Formula; Space group; Case; Functional; Remark; Result
α-Al2O3(0001) hydroxylated to 15.3 bridging OH/nm²; -; reaction O-H* + In(NMe2)3 → O-In(NMe2)2* + HNMe2 (first ligand exchange), computational cell spanning 1.37 nm^2; transition-state theory on rev-vdW-DF2//r²SCAN+rVV10; "r2SCAN+rVV10 missed its lab check on barriers; a barrierless path may exist; the products lie above the transition state"; "log10 of the rate constant of crossing the barrier in s⁻¹ (from the adsorbed state, 100 °C) 7.5; log10 of the rate constant of crossing the barrier in s⁻¹ (from the adsorbed state, 200 °C) 8.6; log10 of the rate constant of crossing the barrier in s⁻¹ (from the adsorbed state, 300 °C) 9.4; log10 of the rate constant of crossing the barrier in s⁻¹ (from the adsorbed state, 400 °C) 9.9"
Si2H6* → SiH3SiH2* + H* on the Ni-terminated (100) surface of δ-Ni2Si (b < a < c setting) with 2.9 CH2CHCH2/nm² preadsorbed; -; periodic surface cell of 1.05 square nanometres; rev-vdW-DF2; "this method missed its lab check on clean surfaces' barriers; the layer rearranges into a higher form than its reference, and a lower one may exist"; "energy of the transition state relative to the gas-phase reactant -1.75 eV; energy of the transition state less that on the clean surface, both relative to the gas 1.23 eV"
aqueous cleavage of the Si-C bond of SiF3-CH=CH2 (a cluster model of a low-k film, as made or after a plasma) by F⁻; -; 1 M etchant, 3 more waters treated explicitly, associative channel; ωB97M-V/SMD//B3LYP-D4; this method missed its lab check; "electronic energy of the reactant complex relative to the separated reactants -22.3 kJ/mol; electronic energy of the first intermediate relative to the separated reactants (adduct) -84.3 kJ/mol; electronic energy of the second transition state relative to the separated reactants (Si-O forms) -62.8 kJ/mol; electronic energy of the second intermediate relative to the separated reactants (adduct) -76.4 kJ/mol; electronic energy of the third transition state relative to the separated reactants (Si-C breaks and H transfer) 30.5 kJ/mol; electronic energy of the product complex relative to the separated reactants -179.3 kJ/mol"
homogeneous gas-phase protolytic reaction between TiH2F2 and H2 producing TiH3F and HF; -; -; collision-limit rate theory on ωB97M-V//ωB97X-D3(BJ); "this method missed its lab check on rates; no saddle was found, and the real rate may be far lower"; "log10 of an upper bound on the reaction probability per collision (100 °C, high-pressure limit) -30.2; log10 of an upper bound on the reaction probability per collision (200 °C, high-pressure limit) -23.7; log10 of an upper bound on the reaction probability per collision (300 °C, high-pressure limit) -19.5; log10 of an upper bound on the reaction probability per collision (400 °C, high-pressure limit) -16.6"
pristine Co(0001); -; ordered monolayer of the thiol C12H10S (R-SH → RS* + ½ H2, R = biphenyl-4-yl); r²SCAN+rVV10 on rev-vdW-DF2 geometries; this kind of calculation missed its lab check; packing density with the lowest energy per molecule (out of 3.17, 3.81 and 4.76) 3.17 molecules/nm²
bare (100)-oriented TiN surface; -; ordered monolayer of the alcohol C4H10O (R-OH → RO* + ½ H2, R = butyl), 4.48 molecules per square nanometre, with 2 in the computational cell; BEEF-vdW on rev-vdW-DF2 geometries; not checked against measurements; "reaction energy per molecule (from the uncoated surface and the gas, negative if favourable) -1.34 eV; work function of the uncoated surface 3.14 eV"
methylated silica glass (SiCOH) with equal numbers of methyl groups and Si atoms (simulation cell Si22C22O33H66); -; reaction Si-O + H2S → Si-SH + H-O of one molecule with one Si-O bond, representative scissile bond of 1.61 Å, attacked Si center bearing 3 O and 1 C, departing O 2-fold coordinated by Si with a bond angle of 149°; PBE0-D3(BJ) on r²SCAN+rVV10 geometries; "not checked against measurements; the glass is a bond-switching model"; energy of the molecule beside the bond before it reacts (relative to the free gas and the empty glass) -0.45 eV
GaN(000-1) surface with hydrogen adatoms; -; neutral Sc atom on Ga's site, H-covered to 0.75 monolayer, 1.05 nm² periodic surface cell; rev-vdW-DF2//r²SCAN+rVV10; r2SCAN+rVV10 missed its lab check; "segregation energy from the sixth atomic layer to the second atomic layer (negative if favourable) 0.01 eV; segregation energy from the sixth atomic layer to the fourth atomic layer (negative if favourable) -0.06 eV"
rhodium metal (Rh); Fm-3m, cubic; atomic Cl_ads on the (111) face, stepped (332) slab, no reconstruction, step type: B (close-packed, triangular microfacet), terrace width: 12.3 Å, coverage: 1 Cl per 8.0 Å of step, site: step, bonded neighbors: 2 edge Rh; r²SCAN+rVV10 on rescaled PBEsol geometries; "not checked against measurements; run without spin, though the metal is nearly magnetic"; energy relative to its best terrace site -0.18 eV
Zr-site Re in amorphous Ni50Zr50; -; site-averaged; RPBE on r²SCAN geometries; "not checked against measurements; a learned potential made the glass; only 1 site gave a value; sites were chosen for an easy hop of the host's atom"; barrier to hop into a neighbouring Zr vacancy 1.05 eV
reaction Ru(C6H6)(chd)* → Ru(chd)* + C6H6* on Ru(10-11); -; chd: 1,3-cyclohexadiene; harmonic transition-state theory on r²SCAN+rVV10//rev-vdW-DF2; "the same calculation in rev-vdW-DF2 missed its lab check on barriers; the path may rise further; only an estimate, as no saddle converged; further bonds break past the saddle"; "log10 of the forward rate constant in s⁻¹ (200 °C) 8.2; log10 of the forward rate constant in s⁻¹ (300 °C) 9.0; log10 of the forward rate constant in s⁻¹ (400 °C) 9.5; log10 of the reaction probability per collision from the gas (300 °C) 0.0"
MgZnO2 in space group Pmc2₁ with 3.12% Ge substitution on the Mg sublattice, 6.6×10²⁰ cm⁻³; -; long-range-ordered alloy, regularly spaced neutral dopants, constrained to the pristine r2SCAN cell, no SO coupling; r²SCAN; not checked against measurements; "band velocity relative to the undoped band's (corrected for the array's band folding, conduction band, at the level that one electron per dopant would reach) 0.93; spectral weight kept by the unfolded band (conduction band, at the level that one electron per dopant would reach) 88 %; share of the band on Ge (conduction band, at the level that one electron per dopant would reach) 2.5 %; share of the band on the replaced atom before doping (conduction band, at the level that one electron per dopant would reach) 0.3 %"